DFT results

With r2SCAN meta-GGA, we obtain for PdCr2O6 (space group Pnnm) a heat of formation of -1.55 eV atom⁻¹.
With HSE06 hybrid DFT, we obtain for Sc11GaAl12N24 (space group Pm) a heat of formation of -1.54 eV atom⁻¹.